Calculated properties

polar orthorhombic (Pca21) Hf0.5Zr0.5O2 with Zn on 3.12% of the cation sites and compensating vacancies on 1.56% of the O sites, clamped to the polar phase's (001) plane at 0% biaxial strain, in its own lowest orientation, one quasi-random Zr16Hf15ZnO63 cell
functional: PBEsol
remark: not checked against measurements
energy above the polar Pca2_1 film: 0.0 meV per formula unit

antipolar orthorhombic (Pbca) ZrO2 with uncompensated vacancies on 3.12% of the O sites, clamped to the polar phase's (111) plane at -2% biaxial strain, in its own lowest orientation, Zr32O62 cell
functional: HSE06 on r2SCAN+rVV10 geometries
remark: not checked against measurements
energy above the polar Pca2_1 film: -18.6 meV per formula unit

polar orthorhombic (Pca21) Hf0.5Zr0.5O2 with Er on 6.25% of the cation sites and compensating vacancies on 1.56% of the O sites, clamped to the polar phase's (001) plane at 0% biaxial strain, in its own lowest orientation, one quasi-random Hf15Zr15Er2O63 cell
functional: LDA
remark: not checked against measurements
energy above the polar Pca2_1 film: 0.0 meV per formula unit

polar orthorhombic (Pca21) ZrO2 with In on 6.25% of the cation sites and compensating vacancies on 1.56% of the O sites, clamped to the polar phase's (111) plane at 0% biaxial strain, in its own lowest orientation, one quasi-random Zr30In2O63 cell
functional: PBEsol
remark: not checked against measurements
energy above the polar Pca2_1 film: 0.0 meV per formula unit

tetragonal (P42/nmc) HfO2:Be with Be at a cation-site fraction of 3.12% and compensating V_O at an O-site fraction of 1.56%, clamped to the polar phase's (111) plane at +2% biaxial strain, in its own lowest orientation, one quasi-random Hf31BeO63 cell
functional: r2SCAN
remark: the same calculation in r2SCAN+rVV10 missed its lab check; the tetragonal cell is distorted, and is tetragonal only on average
energy above the polar Pca2_1 film: 11.6 meV per formula unit

vacancy-compensated Ga-doped ZrO2 (monoclinic, P21/c) with 12.5% Ga on cation sites and 3.12% vacancies on O sites, clamped to the polar phase's (111) plane at +2% biaxial strain, in its own lowest orientation, one quasi-random Zr28Ga4O62 cell
functional: PBEsol
remark: not checked against measurements; the polar phase is strongly distorted
energy above the polar Pca2_1 film: 3.6 meV per formula unit

monoclinic (P21/c) Hf0.5Zr0.5O2 with uncompensated vacancies on 1.56% of the O sites, clamped to the polar phase's (001) plane at +2% biaxial strain, in its own lowest orientation, one quasi-random Hf16Zr16O63 cell
functional: PBEsol
remark: not checked against measurements
energy above the polar Pca2_1 film: -80.4 meV per formula unit

antipolar Pbca phase of ZrO2 with 6.25% Sn substitution on the cation sublattice, clamped to the polar phase's (001) plane at -2% biaxial strain, in its own lowest orientation, one quasi-random Zr30Sn2O64 cell
functional: r2SCAN
remark: not checked against measurements
energy above the polar Pca2_1 film: -29.7 meV per formula unit

antipolar Pbca phase of HfO2 with Gd substituted on 6.25% of the cation sites and 1.56% of the O sites vacant for charge compensation, clamped to the polar phase's (001) plane at +3% biaxial strain, in its own lowest orientation, one quasi-random Hf30Gd2O63 cell
functional: PBEsol
remark: not checked against measurements
energy above the polar Pca2_1 film: -24.4 meV per formula unit

antipolar orthorhombic (Pbca) ZrO2, clamped to the polar phase's (101) plane at +2% biaxial strain, in its own lowest orientation
functional: r2SCAN
remark: not checked against measurements
energy above the polar Pca2_1 film: 0.1 meV per formula unit

tetragonal (P42/nmc) HfO2:La with La at a cation-site fraction of 6.25% and compensating V_O at an O-site fraction of 1.56%, clamped to the polar phase's (111) plane at 0% biaxial strain, in its own lowest orientation, one quasi-random Hf30La2O63 cell
functional: r2SCAN+rVV10
remark: this method missed its lab check; the tetragonal cell is distorted, and is tetragonal only on average
energy above the polar Pca2_1 film: 30.9 meV per formula unit

polar orthorhombic (Pca21) ZrO2 with Sr on 6.25% of the cation sites and compensating vacancies on 3.12% of the O sites, clamped to the polar phase's (001) plane at 0% biaxial strain, in its own lowest orientation, one quasi-random Zr30Sr2O62 cell
functional: LDA
remark: not checked against measurements
energy above the polar Pca2_1 film: 0.0 meV per formula unit

vacancy-compensated In-doped HfO2 (monoclinic, P21/c) with 6.25% In on cation sites and 1.56% vacancies on O sites, clamped to the polar phase's (001) plane at +2% biaxial strain, in its own lowest orientation, one quasi-random Hf30In2O63 cell
functional: LDA
remark: not checked against measurements
energy above the polar Pca2_1 film: -79.5 meV per formula unit

t-phase HfO2 (space group P42/nmc) with 6.25 cation% Y and 6.25 cation% Ta, clamped to the polar phase's (001) plane at 0% biaxial strain, in its own lowest orientation, one quasi-random Hf28Y2Ta2O64 cell
functional: HSE06 on r2SCAN+rVV10 geometries
remark: the same calculation in r2SCAN+rVV10 missed its lab check; the tetragonal cell is distorted, and is tetragonal only on average
energy above the polar Pca2_1 film: 54.5 meV per formula unit

antipolar orthorhombic (Pbca) Hf0.5Zr0.5O2 with Be on 3.12% of the cation sites and compensating vacancies on 1.56% of the O sites, clamped to the polar phase's (001) plane at +2% biaxial strain, in its own lowest orientation, one quasi-random Zr16Hf15BeO63 cell
functional: HSE06 on r2SCAN+rVV10 geometries
remark: not checked against measurements
energy above the polar Pca2_1 film: -10.4 meV per formula unit

tetragonal polymorph of ZrO2 (P42/nmc) with cerium replacing 12.5% of the host cations, clamped to the polar phase's (001) plane at +2% biaxial strain, in its own lowest orientation, one quasi-random Zr28Ce4O64 cell
functional: r2SCAN
remark: the same calculation in r2SCAN+rVV10 missed its lab check; the tetragonal cell is distorted, and is tetragonal only on average
energy above the polar Pca2_1 film: -16.5 meV per formula unit

antipolar Pbca phase of HfO2 with Sc substituted on 6.25% of the cation sites and 1.56% of the O sites vacant for charge compensation, clamped to the polar phase's (111) plane at +2% biaxial strain, in its own lowest orientation, one quasi-random Hf30Sc2O63 cell
functional: HSE06 on r2SCAN+rVV10 geometries
remark: not checked against measurements
energy above the polar Pca2_1 film: 3.5 meV per formula unit

vacancy-compensated, anion-doped Pca2₁ HfO2 with N on 3.12% of anion sites and 1.56% of O sites empty, clamped to the polar phase's (001) plane at 0% biaxial strain, in its own lowest orientation, Hf32O61N2 cell
functional: LDA
remark: not checked against measurements
energy above the polar Pca2_1 film: 0.0 meV per formula unit

tetragonal (P42/nmc) HfO2:Al with Al at a cation-site fraction of 12.5% and compensating V_O at an O-site fraction of 3.12%, clamped to the polar phase's (111) plane at -2% biaxial strain, in its own lowest orientation, one quasi-random Hf28Al4O62 cell
functional: PBEsol
remark: the same calculation in r2SCAN+rVV10 missed its lab check; a more distorted form of the stress-free polar phase is lower; the tetragonal cell is distorted, and is tetragonal only on average
energy above the polar Pca2_1 film: -68.7 meV per formula unit

tetragonal (P42/nmc) ZrO2 with uncompensated vacancies on 1.56% of the O sites, clamped to the polar phase's (001) plane at -2% biaxial strain, in its own lowest orientation, Zr32O63 cell
functional: HSE06 on r2SCAN+rVV10 geometries
remark: the same calculation in r2SCAN+rVV10 missed its lab check
energy above the polar Pca2_1 film: 17.7 meV per formula unit

antipolar Pbca phase of Hf0.5Zr0.5O2 with Lu substituted on 6.25% of the cation sites and 1.56% of the O sites vacant for charge compensation, clamped to the polar phase's (001) plane at 0% biaxial strain, in its own lowest orientation, one quasi-random Hf15Zr15Lu2O63 cell
functional: PBEsol
remark: not checked against measurements
energy above the polar Pca2_1 film: -9.3 meV per formula unit

polar orthorhombic (Pca21) Hf0.5Zr0.5O2 with Mg on 6.25% of the cation sites and compensating vacancies on 3.12% of the O sites, clamped to the polar phase's (001) plane at -2% biaxial strain, in its own lowest orientation, one quasi-random Hf15Zr15Mg2O62 cell
functional: r2SCAN+rVV10
remark: not checked against measurements
energy above the polar Pca2_1 film: -25.5 meV per formula unit

P42/nmc-phase HfO2 with 3.12% O-site vacancies left uncompensated, clamped to the polar phase's (111) plane at +2% biaxial strain, in its own lowest orientation, Hf32O62 cell
functional: PBEsol
remark: the same calculation in r2SCAN+rVV10 missed its lab check; the tetragonal cell is distorted, and is tetragonal only on average
energy above the polar Pca2_1 film: 46.3 meV per formula unit

polar orthorhombic (Pca21) Hf0.5Zr0.5O2 with Ti on 12.5% of the cation sites, clamped to the polar phase's (111) plane at -2% biaxial strain, in its own lowest orientation, one quasi-random Hf14Zr14Ti4O64 cell
functional: r2SCAN
remark: not checked against measurements
energy above the polar Pca2_1 film: -0.4 meV per formula unit